CrTiV2O10 (P-4m2)
functional: r2SCAN+rVV10 shifted to the HSE06 gap
theoretical onset above band gap: 0.29 eV
onset of direct absorption at 10 per μm: 3.45 eV
direct absorption at 589 nm: 0.00 per μm
efficiency of an ideal solar cell 0.5 μm thick by direct absorption: 5.9 %

ZnInGaTe4 (I-4, No. 82)
functional: r2SCAN shifted to the HSE06 gap with spin–orbit coupling
theoretical onset above band gap: 0.14 eV
onset of direct absorption at 10 per μm: 2.43 eV
direct absorption at 589 nm: 3.1 per μm
efficiency of an ideal solar cell 0.5 μm thick by direct absorption: 25.9 %

K3AlSb2 (Ibam, No. 72)
functional: r2SCAN+rVV10 shifted to the HSE06 gap
theoretical onset above band gap: 0.28 eV
onset of direct absorption at 10 per μm: 2.05 eV
direct absorption at 589 nm: 10 per μm
efficiency of an ideal solar cell 0.5 μm thick by direct absorption: 21.8 %

BiCuSCl2 (Cmcm)
functional: r2SCAN shifted to the HSE06 gap
theoretical onset above band gap: 0.47 eV
onset of direct absorption at 10 per μm: 2.63 eV
direct absorption at 589 nm: 1.0 per μm
efficiency of an ideal solar cell 0.5 μm thick by direct absorption: 18.1 %

BaAg2GeSe4 (I222, No. 23)
functional: r2SCAN+rVV10 shifted to the HSE06 gap
theoretical onset above band gap: 1.32 eV
onset of direct absorption at 10 per μm: 2.92 eV
direct absorption at 589 nm: 0.73 per μm
efficiency of an ideal solar cell 0.5 μm thick by direct absorption: 10.6 %

MnPaTiO6 (C2/c, No. 15)
functional: r2SCAN+U shifted to the HSE06 gap
theoretical onset above band gap: 0.24 eV
onset of direct absorption at 10 per μm: 3.29 eV
direct absorption at 589 nm: 0.00 per μm
efficiency of an ideal solar cell 0.5 μm thick by direct absorption: 8.1 %

Y6ReO12 (R-3, No. 148)
functional: r2SCAN shifted to the HSE06 gap
theoretical onset above band gap: 0.13 eV
onset of direct absorption at 10 per μm: 4.09 eV
direct absorption at 589 nm: 0.00 per μm
efficiency of an ideal solar cell 0.5 μm thick by direct absorption: 7.2 %

LiSrAgGeS4 (I-4, No. 82)
functional: r2SCAN shifted to the HSE06 gap
theoretical onset above band gap: 1.05 eV
onset of direct absorption at 10 per μm: 3.70 eV
direct absorption at 589 nm: 0.00 per μm
efficiency of an ideal solar cell 0.5 μm thick by direct absorption: 2.0 %

Li2PbThTe4 (P2/m)
functional: r2SCAN+rVV10 shifted to the HSE06 gap
theoretical onset above band gap: 0.93 eV
onset of direct absorption at 10 per μm: 2.57 eV
direct absorption at 589 nm: 0.78 per μm
efficiency of an ideal solar cell 0.5 μm thick by direct absorption: 12.1 %

UP2S7 (Fddd)
functional: r2SCAN+rVV10 shifted to the HSE06 gap
theoretical onset above band gap: 0.09 eV
onset of direct absorption at 10 per μm: 3.75 eV
direct absorption at 589 nm: 0.00 per μm
efficiency of an ideal solar cell 0.5 μm thick by direct absorption: 9.6 %

RbGe2SiP3 (Pmc21)
functional: r2SCAN+rVV10 shifted to the HSE06 gap
theoretical onset above band gap: 0.67 eV
onset of direct absorption at 10 per μm: 2.79 eV
direct absorption at 589 nm: 0.82 per μm
efficiency of an ideal solar cell 0.5 μm thick by direct absorption: 12.6 %

Fr2Zn2Se3 (C2/m, No. 12)
functional: r2SCAN+rVV10 shifted to the HSE06 gap
theoretical onset above band gap: 0.26 eV
onset of direct absorption at 10 per μm: 3.59 eV
direct absorption at 589 nm: 0.31 per μm
efficiency of an ideal solar cell 0.5 μm thick by direct absorption: 15.3 %

MnInTiTe3 (P21/m, No. 11)
functional: r2SCAN+rVV10 shifted to the HSE06 gap
theoretical onset above band gap: 0.08 eV
onset of direct absorption at 10 per μm: 1.29 eV
direct absorption at 589 nm: 30 per μm
efficiency of an ideal solar cell 0.5 μm thick by direct absorption: 24.0 %

Fr3AuS2 (R-3c, No. 167)
functional: r2SCAN+rVV10 shifted to the HSE06 gap
theoretical onset above band gap: 0.69 eV
onset of direct absorption at 10 per μm: 3.82 eV
direct absorption at 589 nm: 0.00 per μm
efficiency of an ideal solar cell 0.5 μm thick by direct absorption: 2.3 %

Sb3AsS6 (Pmc21, No. 26)
functional: r2SCAN+rVV10 shifted to the HSE06 gap
theoretical onset above band gap: 0.19 eV
onset of direct absorption at 10 per μm: 2.06 eV
direct absorption at 589 nm: 12 per μm
efficiency of an ideal solar cell 0.5 μm thick by direct absorption: 26.9 %

RbBi3S5 (Pnma)
functional: r2SCAN+rVV10 shifted to the HSE06 gap
theoretical onset above band gap: 0.21 eV
onset of direct absorption at 10 per μm: 2.60 eV
direct absorption at 589 nm: 0.20 per μm
efficiency of an ideal solar cell 0.5 μm thick by direct absorption: 16.6 %

SrSnCl4 (I-4m2, No. 119)
functional: r2SCAN+rVV10 shifted to the HSE06 gap
theoretical onset above band gap: 0.00 eV
onset of direct absorption at 10 per μm: 2.80 eV
direct absorption at 589 nm: 0.00 per μm
efficiency of an ideal solar cell 0.5 μm thick by direct absorption: 8.4 %

Ti11O18 (P1)
functional: r2SCAN+U shifted to the HSE06 gap
theoretical onset above band gap: 0.12 eV
onset of direct absorption at 10 per μm: 1.77 eV
direct absorption at 589 nm: 26 per μm
efficiency of an ideal solar cell 0.5 μm thick by direct absorption: 28.2 %

CuMoF6 (I4/mmm, No. 139)
functional: r2SCAN+U shifted to the HSE06 gap
theoretical onset above band gap: 0.27 eV
onset of direct absorption at 10 per μm: 5.25 eV
direct absorption at 589 nm: 0.00 per μm
efficiency of an ideal solar cell 0.5 μm thick by direct absorption: 8.8 %

LaNbPt2Sn2 (Pmn21, No. 31)
functional: r2SCAN shifted to the HSE06 gap
theoretical onset above band gap: 0.24 eV
onset of direct absorption at 10 per μm: 1.54 eV
direct absorption at 589 nm: 65 per μm
efficiency of an ideal solar cell 0.5 μm thick by direct absorption: 23.9 %

AgPdF3 (P21/m)
functional: r2SCAN shifted to the HSE06 gap
theoretical onset above band gap: 0.52 eV
onset of direct absorption at 10 per μm: 3.37 eV
direct absorption at 589 nm: 0.00 per μm
efficiency of an ideal solar cell 0.5 μm thick by direct absorption: 7.2 %

Sr3Th2HfP6 (C2/m, No. 12)
functional: r2SCAN+rVV10 shifted to the HSE06 gap
theoretical onset above band gap: 0.51 eV
onset of direct absorption at 10 per μm: 1.29 eV
direct absorption at 589 nm: 26 per μm
efficiency of an ideal solar cell 0.5 μm thick by direct absorption: 10.8 %

BaSr2In2O6 (I4mm, No. 107)
functional: r2SCAN shifted to the HSE06 gap
theoretical onset above band gap: 0.91 eV
onset of direct absorption at 10 per μm: 5.02 eV
direct absorption at 589 nm: 0.00 per μm
efficiency of an ideal solar cell 0.5 μm thick by direct absorption: 2.4 %

AcBiOS2 (P4/nmm, No. 129)
functional: r2SCAN shifted to the HSE06 gap
theoretical onset above band gap: 0.00 eV
onset of direct absorption at 10 per μm: 1.81 eV
direct absorption at 589 nm: 32 per μm
efficiency of an ideal solar cell 0.5 μm thick by direct absorption: 33.3 %